Calculated properties

At the transition-state theory on r²SCAN+rVV10 level, the etch step FNO(g) → F (held as an anion, near the surface but with no covalent bond to it) + NO (near the surface, with no covalent bond to it), with none of the surface's bonds parted, where the NO is held as a cation (the first reaction of FNO near the Si-Si back bond of (*Si)2(*SiCl)SiCl) on (2×1)-reconstructed Si(100) surface with each dimer atom capped by a single Cl (1.18 nm² supercell) (remark: this method missed its lab check on barriers; a lower path may exist; another bond may react more easily; the saddle may be that of another motion) shows a log10 of the reaction rate per free site in s⁻¹ from the gas phase at 1 Torr and 25 °C of 3.7, a log10 of the reaction rate per free site in s⁻¹ from the gas phase at 1 Torr and 250 °C of 2.8 and a log10 of the reaction rate per free site in s⁻¹ from the gas phase at 1 Torr and 600 °C of 2.6.
At the transition-state theory on r²SCAN+rVV10 level, the ligand transfer F* + SiH2Cl2 → Cl* + SiH2FCl, which hands Cl to a top Zn atom (originally bonded to 4 F and 1 O) on fluorinated w-ZnO(10-10) (11.9 F/nm²) (surface unit cell of 1.34 nm²) (remark: this method missed its lab check on barriers; the surface is metastable, as it has a lower form) shows a log10 of the reaction rate per free site (s⁻¹) from the gas at 1 Torr and 150 °C of 1.4, a log10 of the reaction rate per free site (s⁻¹) from the gas at 1 Torr and 250 °C of 1.3, a log10 of the reaction rate per free site (s⁻¹) from the gas at 1 Torr and 350 °C of 1.3, a log10 k (k in s⁻¹) at 150 °C, starting from the adsorbed state of 6.4, a log10 k (k in s⁻¹) at 250 °C, starting from the adsorbed state of 7.4 and a log10 k (k in s⁻¹) at 350 °C, starting from the adsorbed state of 8.1.
At the transition-state theory on rev-vdW-DF2//r²SCAN+rVV10 level, the etch step (*O)2Si(OH)2 + H2O(g) → (*O)Si(OH)3 + *OH (H2O breaking the Si-O back bond; once the site has reacted with 1 H2O) on amorphous SiO2 with a free OH density of 1.4 nm⁻² (four-coordinate Si site, Si-O = 1.61/1.62/1.63/1.63 Å in the initial state, 1.63 Å bond dissociates, 1.45 nm² periodic cell) (remark: r2SCAN+rVV10 missed its lab check on barriers; a higher saddle may lie on the way; one patch of a glass that a learned potential made; one site of one small amorphous model; the surface is metastable, as it has a lower form) shows a log10 of the reaction rate per free site in s⁻¹ from the gas phase at 1 Torr and 25 °C of -10.8, a log10 of the reaction rate per free site in s⁻¹ from the gas phase at 1 Torr and 250 °C of -5.6, a log10 of the reaction rate per free site in s⁻¹ from the gas phase at 1 Torr and 600 °C of -2.7, a log₁₀ of the surface reaction rate constant k (s⁻¹) from the adsorbed state at 25 °C of -9.4, a log₁₀ of the surface reaction rate constant k (s⁻¹) from the adsorbed state at 250 °C of -0.2 and a log₁₀ of the surface reaction rate constant k (s⁻¹) from the adsorbed state at 600 °C of 4.7.
At the transition-state theory on rev-vdW-DF2//r²SCAN+rVV10 level, the reaction Ni(CO)4 → Ni(CO)3* + CO (neutral ligand's displacement) on hydroxylated m-HfO2(-111) (2.3 terminal OH nm⁻², 2.3 bridging OH nm⁻²) (surface cell area 1.31 nm²) (remark: not checked against measurements) shows a log10 of the reaction rate per free site in s⁻¹ from the gas at 1 Torr and 100 °C of -6.1, a log10 of the reaction rate per free site in s⁻¹ from the gas at 1 Torr and 200 °C of -4.6, a log10 of the reaction rate per free site in s⁻¹ from the gas at 1 Torr and 300 °C of -3.6, a log10 of the reaction rate per free site in s⁻¹ from the gas at 1 Torr and 400 °C of -2.9, a log10 k (s⁻¹) for barrier crossing from the adsorbed state, 100 °C of -0.4 and a log10 k (s⁻¹) for barrier crossing from the adsorbed state, 200 °C of 2.5.
According to transition-state theory on rev-vdW-DF2//r²SCAN+rVV10, the reaction H2O → OH* + H* (dissociative adsorption) on uncovered Ge(100)-p(2×2) with buckled surface dimers (surface cell area 1.28 nm²) (remark: r2SCAN+rVV10 missed its lab check on barriers) has a log10 of the reaction rate per free site in s⁻¹ from the gas at 1 Torr and 100 °C of -0.7, a log10 of the reaction rate per free site in s⁻¹ from the gas at 1 Torr and 200 °C of -0.2, a log10 of the reaction rate per free site in s⁻¹ from the gas at 1 Torr and 300 °C of 0.1, a log10 of the reaction rate per free site in s⁻¹ from the gas at 1 Torr and 400 °C of 0.4, a log10 k (s⁻¹) for barrier crossing from the adsorbed state, 100 °C of 3.9 and a log10 k (s⁻¹) for barrier crossing from the adsorbed state, 200 °C of 5.5.
At the transition-state theory on RPBE//r²SCAN+rVV10 level, the reaction O-Al(OiPr)2* + H2O → O-Al(OH)(OiPr)* + iPrOH (co-reactant's ligand exchange; following O-H* + Al(OiPr)3 → O-Al(OiPr)2* + iPrOH; the grafted Al is bonded to one O and two OH of the surface) on hydroxylated α-Al2O3(0001) surface (15.3 bridging OH nm⁻²) (surface cell area 1.37 nm²) (remark: r2SCAN+rVV10 missed its lab check on barriers) shows a log10 of the reaction rate per free site in s⁻¹ from the gas at 1 Torr and 100 °C of -1.4, a log10 of the reaction rate per free site in s⁻¹ from the gas at 1 Torr and 200 °C of -0.8, a log10 of the reaction rate per free site in s⁻¹ from the gas at 1 Torr and 300 °C of -0.3 and a log10 of the reaction rate per free site in s⁻¹ from the gas at 1 Torr and 400 °C of 0.0.
According to transition-state theory on ωB97M-V//r²SCAN+rVV10 with a CCSD(T) cluster correction, the reaction SiH4(g) + Cl* → SiH3* + HCl(g) (exchange with a surface group; the two bonds swap partners) at a surface Sn atom next to Ge on Cl-covered Ge(001)-2×1 (2.56 nm² cell) (remark: not checked against measurements) has a log10 of the reaction rate per free site in s⁻¹ from the gas at 1 Torr and 300 °C of -11.2, a log10 of the reaction rate per free site in s⁻¹ from the gas at 1 Torr and 400 °C of -9.0, a log10 of the reaction rate per free site in s⁻¹ from the gas at 1 Torr and 500 °C of -7.4 and a log10 k (s⁻¹) for barrier crossing from the adsorbed state, 300 °C of -3.3.
At the transition-state theory on RPBE//r²SCAN+rVV10 level, the reaction GeH4(g) → GeH3* + H* (dissociative adsorption; GeH3 goes to the Al atom and H to the As atom) at two bonded surface atoms (bare Al and bare As) on clean AlAs(110) (1.36 nm² cell) (remark: r2SCAN+rVV10 missed its lab check on barriers) shows a log10 of the reaction rate per free site (s⁻¹) from the gas phase at 1 Torr and 400 °C of -4.8, a log10 of the reaction rate per free site (s⁻¹) from the gas phase at 1 Torr and 550 °C of -3.2 and a log10 of the reaction rate per free site (s⁻¹) from the gas phase at 1 Torr and 700 °C of -2.1.
At the transition-state theory on HSE06-D3(BJ)//r²SCAN+rVV10 level, the etch step (*NH)2(*O)SiF + HCl(g) → (*NH)2SiClF + *OH (HCl breaking the Si-O back bond) on a-Si2N2O (1.7 NH2 nm⁻², 3.4 OH nm⁻², 3.4 NH nm⁻²) (1.18 nm² cell, at the silicon atom that initially has bonds of 1.59 Å to fluorine, 1.64 Å to oxygen and 1.69 and 1.71 Å to nitrogen and loses the 1.64 Å bond) (remark: r2SCAN+rVV10 missed its lab check on barriers; a higher saddle may lie on the way; its edge-sharing tetrahedra may be unusually reactive; one patch of a glass that a learned potential made; one site of one small amorphous model; the surface is metastable, as it has a lower form) shows a log10 of the reaction rate per free site in s⁻¹ from the gas phase at 1 Torr and 250 °C of -8.7 and a log10 of the reaction rate per free site in s⁻¹ from the gas phase at 1 Torr and 600 °C of -4.2.
According to transition-state theory on ωB97M-V//r²SCAN+rVV10 with a CCSD(T) cluster correction, the ligand transfer F* + SOCl2 → Cl* + SOFCl, which hands Cl to a top Si atom (originally bonded to 3 N and 1 F) on β-Si3N4(0001) at a coverage of 6.0 F nm⁻² plus 6.0 NH nm⁻² (surface unit cell of 1.50 nm²) (remark: r2SCAN+rVV10 missed its lab check on barriers; a lower path may exist) has a log10 of the reaction rate per free site (s⁻¹) from the gas at 1 Torr and 150 °C of -30.9, a log10 of the reaction rate per free site (s⁻¹) from the gas at 1 Torr and 250 °C of -24.8, a log10 of the reaction rate per free site (s⁻¹) from the gas at 1 Torr and 350 °C of -20.7, a log10 k (k in s⁻¹) at 150 °C, starting from the adsorbed state of -24.6, a log10 k (k in s⁻¹) at 250 °C, starting from the adsorbed state of -17.6 and a log10 k (k in s⁻¹) at 350 °C, starting from the adsorbed state of -12.9.
According to transition-state theory on RPBE//r²SCAN+rVV10, the reaction H2(g) + Cl* → H* + HCl(g) (exchange with a surface group; the two bonds swap partners) at a surface Si atom on otherwise H-covered 3C-SiC(001)-2×1 (a neighbouring Si bears H, 1.52 nm² cell) (remark: not checked against measurements) has a log10 of the reaction rate per free site in s⁻¹ from the gas at 1 Torr and 1100 °C of -4.0, a log10 of the reaction rate per free site in s⁻¹ from the gas at 1 Torr and 1350 °C of -2.7 and a log10 of the reaction rate per free site in s⁻¹ from the gas at 1 Torr and 1600 °C of -1.7.
At the transition-state theory on rev-vdW-DF2//r²SCAN+rVV10 level, the reaction InMe3 → InMe2* + Me* (dissociative adsorption) on 0.5 ML O/W(110) in the (2×1) phase with O in threefold hollows (surface cell area 1.13 nm²) (remark: r2SCAN+rVV10 missed its lab check on barriers; a barrierless path may exist) shows a log10 of the reaction rate per free site in s⁻¹ from the gas at 1 Torr and 400 °C of 4.3.
At the transition-state theory on RPBE//r²SCAN+rVV10 level, the reaction N2H4 → NHNH2* + H* (dissociative adsorption) on bare Ag(111) (1.15 nm² cell) (remark: r2SCAN+rVV10 missed its lab check on barriers) shows a log10 of the reaction rate per free site in s⁻¹ from the gas at 1 Torr and 100 °C of -18.4, a log10 of the reaction rate per free site in s⁻¹ from the gas at 1 Torr and 200 °C of -13.9, a log10 of the reaction rate per free site in s⁻¹ from the gas at 1 Torr and 300 °C of -10.8 and a log10 of the reaction rate per free site in s⁻¹ from the gas at 1 Torr and 400 °C of -8.7.
According to transition-state theory on ωB97M-V//r²SCAN+rVV10, the ligand transfer F* + SiBr4 → Br* + SiFBr3, which hands Br to a top Al atom (originally bonded to 5 F) on α-AlF3(01-12), five-coordinated site (surface unit cell of 1.92 nm²) (remark: r2SCAN+rVV10 missed its lab check on barriers; the products lie above the transition state) has a log10 of the reaction rate per free site (s⁻¹) from the gas at 1 Torr and 250 °C of 4.3, a log10 of the reaction rate per free site (s⁻¹) from the gas at 1 Torr and 350 °C of 3.6, a log10 k (k in s⁻¹) at 150 °C, starting from the adsorbed state of 10.8, a log10 k (k in s⁻¹) at 250 °C, starting from the adsorbed state of 11.2 and a log10 k (k in s⁻¹) at 350 °C, starting from the adsorbed state of 11.4.
At the transition-state theory on HSE06-D3(BJ)//r²SCAN+rVV10 with a CCSD(T) cluster correction level, the etch step (*C)3CF + F(g) → (*C)2CF2 + *C• (F• breaking the C-C back bond) on diamond(111), with one F on each top C atom (0.88 nm² cell) (remark: this method missed its lab check on barriers; semilocal DFT tends to lower or remove radicals' barriers) shows a log10 of the reaction rate per free site (s⁻¹) from the gas at 1 Torr and 25 °C of -102.7, a log10 of the reaction rate per free site (s⁻¹) from the gas at 1 Torr and 250 °C of -56.9 and a log10 of the reaction rate per free site (s⁻¹) from the gas at 1 Torr and 600 °C of -32.5.
According to transition-state theory on rev-vdW-DF2//r²SCAN+rVV10, the reaction N2H4(g) → NH2* + NH2* (dissociative adsorption; NH2 goes to the N atom and NH2 to the In atom) at two bonded surface atoms (bare In and bare N) on clean (11-20) surface of InN (surface cell area 1.40 nm²) (remark: r2SCAN+rVV10 missed its lab check on barriers; a higher saddle may lie on the way) has a log10 of the reaction rate per free site in s⁻¹ from the gas at 1 Torr and 550 °C of -5.3, a log10 of the reaction rate per free site in s⁻¹ from the gas at 1 Torr and 700 °C of -4.1, a log10 k (s⁻¹) for barrier crossing from the adsorbed state, 400 °C of -8.2, a log10 k (s⁻¹) for barrier crossing from the adsorbed state, 550 °C of -4.0 and a log10 k (s⁻¹) for barrier crossing from the adsorbed state, 700 °C of -1.2.
At the transition-state theory on r²SCAN+rVV10 level, the ligand transfer O* + COCl2 → O-COCl* + Cl*, which hands Cl to a top Ti atom (originally bonded to 5 O) on clean TiO2(110) (rutile) (surface unit cell of 1.15 nm²) (remark: not checked against measurements; sensitive to the slab's thickness) shows a log10 of the reaction rate per free site (s⁻¹) from the gas at 1 Torr and 150 °C of 3.0, a log10 of the reaction rate per free site (s⁻¹) from the gas at 1 Torr and 250 °C of 2.5, a log10 of the reaction rate per free site (s⁻¹) from the gas at 1 Torr and 350 °C of 2.1, a log10 k (k in s⁻¹) at 150 °C, starting from the adsorbed state of 5.0, a log10 k (k in s⁻¹) at 250 °C, starting from the adsorbed state of 6.3 and a log10 k (k in s⁻¹) at 350 °C, starting from the adsorbed state of 7.2.
At the transition-state theory on r²SCAN+rVV10 level, the etch step CH2F2(g) → CH2F (on 1 Ni and 1 O) + F (on 1 Ni) (CH2F2 breaking its C-F bond) on NiO(100) at zero adsorbate coverage (surface unit cell of 1.38 nm²) (remark: not checked against measurements; a lower path may exist; no Hubbard U) shows a log10 of the reaction rate per free site (s⁻¹) from the gas at 1 Torr and 25 °C of -27.0, a log10 of the reaction rate per free site (s⁻¹) from the gas at 1 Torr and 250 °C of -14.6, a log10 of the reaction rate per free site (s⁻¹) from the gas at 1 Torr and 600 °C of -7.7, a log10 k (k in s⁻¹) at 25 °C, starting from the adsorbed state of -23.7, a log10 k (k in s⁻¹) at 250 °C, starting from the adsorbed state of -8.0 and a log10 k (k in s⁻¹) at 600 °C, starting from the adsorbed state of 0.4.
According to transition-state theory on rev-vdW-DF2//r²SCAN+rVV10, the etch step CH3F(g) → CH3 (on 1 O) + F (on 2 Sr), with the surface's Ti-O parted (CH3F breaking its C-F bond) on bare tetragonal SrTiO3(001), SrO-ended (1.21 nm² cell) (remark: not checked against measurements) has a log10 of the reaction rate per free site (s⁻¹) from the gas at 1 Torr and 25 °C of -20.5, a log10 of the reaction rate per free site (s⁻¹) from the gas at 1 Torr and 250 °C of -10.7, a log10 of the reaction rate per free site (s⁻¹) from the gas at 1 Torr and 600 °C of -5.3, a log10 k (k in s⁻¹) at 25 °C, starting from the adsorbed state of -15.9, a log10 k (k in s⁻¹) at 250 °C, starting from the adsorbed state of -3.9 and a log10 k (k in s⁻¹) at 600 °C, starting from the adsorbed state of 2.6.
At the transition-state theory on HSE06-D3(BJ)//r²SCAN+rVV10 level, the reaction PH3(g) → PH2* + H* (dissociative adsorption; PH2 goes to the Ga atom and H to the As atom) at two bonded surface atoms (bare Ga and bare As) on clean GaAs(110) under +3.0% biaxial strain (surface cell area 1.44 nm²) (remark: r2SCAN+rVV10 missed its lab check on barriers) shows a log10 of the reaction rate per free site in s⁻¹ from the gas at 1 Torr and 400 °C of -0.5, a log10 of the reaction rate per free site in s⁻¹ from the gas at 1 Torr and 550 °C of 0.1, a log10 of the reaction rate per free site in s⁻¹ from the gas at 1 Torr and 700 °C of 0.5, a log10 k (s⁻¹) for barrier crossing from the adsorbed state, 400 °C of 3.0, a log10 k (s⁻¹) for barrier crossing from the adsorbed state, 550 °C of 4.7 and a log10 k (s⁻¹) for barrier crossing from the adsorbed state, 700 °C of 5.9.
At the transition-state theory on rev-vdW-DF2//r²SCAN+rVV10 level, the etch step CF3I(g) → CF2 (on 1 Al) + F (on 1 Al) + I (on 1 Al), where the CF2 is held only through its F, with no bond from its C to the surface (CF3I breaking its C-I bond) on uncovered AlN (10-10) crystal face (0.93 nm² supercell) (remark: not checked against measurements) shows a log10 of the reaction rate per free site in s⁻¹ from the gas phase at 1 Torr and 250 °C of 2.5, a log10 of the reaction rate per free site in s⁻¹ from the gas phase at 1 Torr and 600 °C of 2.2, a log₁₀ of the surface reaction rate constant k (s⁻¹) from the adsorbed state at 25 °C of -2.9, a log₁₀ of the surface reaction rate constant k (s⁻¹) from the adsorbed state at 250 °C of 3.8 and a log₁₀ of the surface reaction rate constant k (s⁻¹) from the adsorbed state at 600 °C of 7.3.
At the transition-state theory on rev-vdW-DF2//r²SCAN+rVV10 level, the etch step *GaF + HCl(g) → *GaF-Cl + H (on 1 N) (HCl splitting its H-Cl bond) on GaN(10-10) with each surface Ga terminated by one F and each surface N by one H (0.99 nm² supercell) (remark: not checked against measurements) shows a log10 of the reaction rate per free site in s⁻¹ from the gas phase at 1 Torr and 25 °C of -32.7, a log10 of the reaction rate per free site in s⁻¹ from the gas phase at 1 Torr and 250 °C of -17.6, a log10 of the reaction rate per free site in s⁻¹ from the gas phase at 1 Torr and 600 °C of -9.5, a log₁₀ of the surface reaction rate constant k (s⁻¹) from the adsorbed state at 25 °C of -29.8, a log₁₀ of the surface reaction rate constant k (s⁻¹) from the adsorbed state at 250 °C of -12.2 and a log₁₀ of the surface reaction rate constant k (s⁻¹) from the adsorbed state at 600 °C of -2.8.
According to transition-state theory on RPBE//r²SCAN+rVV10, the etch step CH3Cl(g) → CH3 (on 1 As) + Cl (on 1 In) (CH3Cl breaking its C-Cl bond) on uncovered In0.5Ga0.5As (110) crystal face (1.46 nm² supercell) (remark: not checked against measurements; the alloy is an ordered stand-in) has a log10 of the reaction rate per free site in s⁻¹ from the gas phase at 1 Torr and 25 °C of -12.0, a log10 of the reaction rate per free site in s⁻¹ from the gas phase at 1 Torr and 250 °C of -5.9 and a log10 of the reaction rate per free site in s⁻¹ from the gas phase at 1 Torr and 600 °C of -2.5.
At the transition-state theory on ωB97M-V//r²SCAN+rVV10 level, the ligand transfer F* + HBr → Br* + HF, which hands Br to a top Hf atom (originally bonded to 6 F) on (100)-oriented HfF4 surface (surface unit cell of 1.52 nm²) (remark: r2SCAN+rVV10 missed its lab check on barriers; a lower path may exist; the products lie above the transition state) shows a log10 of the reaction rate per free site (s⁻¹) from the gas at 1 Torr and 150 °C of 1.5, a log10 of the reaction rate per free site (s⁻¹) from the gas at 1 Torr and 250 °C of 1.6, a log10 of the reaction rate per free site (s⁻¹) from the gas at 1 Torr and 350 °C of 1.7, a log10 k (k in s⁻¹) at 150 °C, starting from the adsorbed state of 5.1, a log10 k (k in s⁻¹) at 250 °C, starting from the adsorbed state of 6.6 and a log10 k (k in s⁻¹) at 350 °C, starting from the adsorbed state of 7.6.